Calculated properties

Task: estimate the HSE06 result for a (100)-oriented surface of GaRhRuTa in I-4m2 (6.2 Å film).
Answer: calculated band gap 0.00 eV

Task: estimate the LDA result for the (100) surface of RbICl in P-1 (4.6 Å film).
Answer: electron affinity 3.82 eV

Q: What does r2SCAN+D3(BJ)-ATM give for BiSb3Se4Te2 in Cm?
A: The energy of formation is -0.23 eV/atom.

Q: What does HSE06 give for a (100)-oriented surface of Nb3Zr2Hf2N7 in C2/m (9.9 Å film)?
A: The calculated band gap is 0.00 eV.

Q: What does r2SCAN give for a neutral boron interstitial (B_i) in Pd4MgBa2Sb3 in P-4m2 (30-atom cell)?
A: The largest shift of a host atom is 0.575 Å.

Q: What does HSEsol give for a neutral vacant strontium site (Va_Sr) (10-fold site) in RuSrO3 in C222_1 (40-atom cell)?
A: The density of states within about 0.4 eV of the Fermi level is 0.348 states/eV per atom.

Task: estimate the SevenNet-0 (machine-learned potential) result for a nickel dopant on a copper site (Ni_Cu) in CuCo2MnN in P2/m (1 in 6).
Answer: substitution energy 0.00 eV

Task: estimate the vdW-DF-C09 result for a (001)-oriented surface of Ga2Cu4LaCa2 in C2/m (16.1 Å film) (remark: doubtful).
Answer: density of states within about 0.2 eV of the Fermi level 0.706 states/eV per atom

Task: estimate the PBEsol result for CoFeLaAsN in Cmc2_1.
Answer: energy of formation -0.82 eV/atom

Q: What does PBEsol give for a (11-20)-oriented surface of SmKS2 in R-3m (4.1 Å film)?
A: The mean distance to the nearest neighbour is 2.738 Å, the distance between the film's outermost nuclei is 2.217 Å and the shortest distance between two atoms is 2.617 Å.

Q: What does r2SCAN give for a (101)-oriented surface of Ni4Ir in I4/m (9.0 Å film) (remark: doubtful)?
A: The work function is 4.67 eV.

Task: estimate the MACE-MPA-0 (machine-learned potential) result for Hf5Te4Se4 in C2/m.
Answer: shear modulus (Hill average) 29.58 GPa, Young's modulus (Hill average) 74.22 GPa, highest zone-centre vibration of the computed cell 179.1 cm⁻¹, energy of mixing from Hf5Te8 and Hf5Se8 in the C2/m structure 18.15 meV/atom, Poisson's ratio (Hill average) 0.255 and longitudinal speed of sound in a polycrystal 3.275 km/s